- hexagonal LaRh$_{6}$P$_{4}$ [No. 187]: r²SCAN average Bader volume per La atom 18.1 Å³, average Bader volume per Rh atom 14.7 Å³, average Bader volume per P atom 13.4 Å³
- monoclinic Ca$_{3}$Ge$_{2}$P$_{4}$ [No. 14]: r²SCAN splitting of the top two valence bands 0.19 eV
- orthorhombic Y$_{4}$Pd$_{3}$Al [No. 25]: r²SCAN Pd–Al nearest-neighbor distance 2.75 Å, Pd–Pd nearest-neighbor distance 2.86 Å, Y–Pd nearest-neighbor distance 2.88 Å
- CsCl-type TmMg: r²SCAN unscreened Drude plasma energy 4.59 eV, lowest plasmon excitation energy 12.05 eV, −ε′/ε″ (633 nm) 0.27, total solar absorptance of an opaque surface 42 %, visible light transmission (VLT) through a 10 nm film 30 %, interband ε$_{2}$ averaged over 800–2500 nm 19
- monoclinic LaAcCuS$_{4}$ [No. 11]: r²SCAN Re(ε) at 633 nm 6.3, imaginary part of the dielectric constant at a wavelength of 633 nm 1.2
- monoclinic Ba$_{3}$In$_{2}$Sn$_{4}$ [No. 12]: r²SCAN Ba 5p PDOS per atom integrated over occupied states 6.0, occupied Ba 5p band center relative to the Fermi level -14.26 eV, In 5s PDOS per atom integrated over occupied states 1.2, occupied In 5s band center relative to the Fermi level -5.87 eV, In 5p PDOS per atom integrated over occupied states 2.2, occupied In 5p band center relative to the Fermi level -3.29 eV
- triclinic CaV$_{2}$O$_{4}$ [No. 1]: r2SCAN+U density-of-states mass of conduction electrons 7.9 m0, N$_{c}$ at room temperature 5.6e+20 cm^-3, energy distance to the next-lowest conduction band with the same spin orientation 0.02 eV, E$_{CBM}$(opposite spin) − E$_{CBM}$ 0.40 eV, hole effective mass m$_{h}$* 9.4 m0, effective hole mass for density of states calculations 3.9 m0
- C14H28Eu2N4O24 [P-1]: r2SCAN+rVV10 elastic modulus c$_{45}$ -5.0 GPa, elastic modulus c$_{46}$ 0.2 GPa, elastic modulus c$_{56}$ -3.2 GPa
- Cu6GaSn [Pmm2]: r²SCAN total DOS at the Fermi energy calculated with SOC 0.28 per eV per atom
- Mg2InOsO6 [R3]: r²SCAN V/N 11 Å³/atom
- monoclinic Ba$_{2}$AuIn$_{2}$ [No. 12]: r²SCAN formation enthalpy -0.6 eV atom⁻¹
- triclinic SnV$_{2}$(P$_{2}$O$_{7}$)$_{2}$ [No. 1]: r2SCAN+U P–O nearest-neighbor distance 1.49 Å, V–O nearest-neighbor distance 1.94 Å, Sn–O nearest-neighbor distance 2.33 Å
- orthorhombic GeAs$_{2}$ [No. 55]: r2SCAN+rVV10 bulk elastic modulus 27 GPa
- fcc Sm: r²SCAN intraband plasma frequency 5.01 eV, rms Fermi velocity ⟨v_F²⟩^(1/2) 5.15 ×10⁵ m/s, λ × ρ$_{0}$ 10.2 ×10⁻¹⁶ Ω m²
- Zr6Ti12O [R-3m]: r²SCAN Zr 4d PDOS per atom integrated over occupied states 3.3, occupied Zr 4d band center relative to the Fermi level -1.60 eV, Ti 3d PDOS per atom integrated over occupied states 2.8, occupied Ti 3d band center relative to the Fermi level -1.33 eV, O 2p PDOS per atom integrated over occupied states 4.9, occupied O 2p band center relative to the Fermi level -7.54 eV
- tetragonal Pd$_{3}$Ga [No. 127]: r²SCAN Pd–Ga nearest-neighbor distance 2.51 Å
- L21 Ni$_{2}$NbGa: r²SCAN interband ε$_{2}$ at 0.5 eV 32, interband ε$_{2}$ at 0.75 eV 32, interband ε$_{2}$ at 1 eV 29, interband ε$_{2}$ at 1.25 eV 19, interband ε$_{2}$ at 1.5 eV 13, interband ε$_{2}$ at 2 eV 19
- orthorhombic Mg$_{3}$ZnIn$_{3}$ [No. 65]: r²SCAN σ$_{abs}$/V for a small spherical nanoparticle in water at λ = 400–700 nm 9.2 μm²/μm³, σ$_{abs}$/V for a small spherical nanoparticle in water at λ = 700–1350 nm 1.4 μm²/μm³
- trigonal Zr$_{2}$Pd$_{4}$ZnAl [No. 164]: r²SCAN Zr 4d PDOS per atom integrated over occupied states 2.9, occupied Zr 4d band center relative to the Fermi level -2.50 eV, Pd 4d PDOS per atom integrated over occupied states 9.3, occupied Pd 4d band center relative to the Fermi level -3.79 eV, Zn 3d PDOS per atom integrated over occupied states 10, occupied Zn 3d band center relative to the Fermi level -7.39 eV
- orthorhombic Fr$_{5}$NbO$_{4}$F$_{2}$ [No. 38]: r2SCAN+rVV10 CBM effective mass 0.42 m0
- orthorhombic V$_{3}$Cr$_{3}$Mn$_{2}$ [No. 47]: r²SCAN (remark: metallic, and in good metals electrons carry most of the heat) B/G ratio 1.17, longitudinal sound velocity 5.72 km/s, shear-wave speed c$_{s}$ 3.62 km/s, average acoustic velocity 3.98 km/s, Debye temperature T$_{D}$ 504 K, κ$_{min}$ 1.3 W/m-K
- hexagonal Nd$_{5}$Si$_{3}$C [No. 193]: r²SCAN unscreened Drude plasma energy 1.64 eV, smallest eigenvalue of the unscreened plasma frequency tensor 1.00 eV, lowest plasmon excitation energy 13.70 eV, total solar absorptance of an opaque surface 54 %, visible light transmission (VLT) through a 10 nm film 30 %, hyperbolic window width 0.00 eV
- trigonal LaGa(PO$_{4}$)$_{2}$ [No. 147]: r²SCAN energy above the convex hull 40 meV per atom, cohesive energy E$_{c}$ 5.79 eV atom⁻¹, ρ$_{calc}$ 4.67 g/cm3
- tetragonal ordered Ta$_{0.5}$Nb$_{0.5}$Mo [No. 123]: r²SCAN V$_{zz}$ at the Ta nucleus -1.45 ×10²¹ V/m², η of the EFG at Ta 0.00, unsigned quadrupole coupling constant (QCC) of Ta 111 MHz, Ta NQR frequency ν$_{NQR}$ (highest line) 23.8 MHz, V$_{zz}$ at the Nb nucleus 0.58 ×10²¹ V/m², η of the EFG at Nb 0.00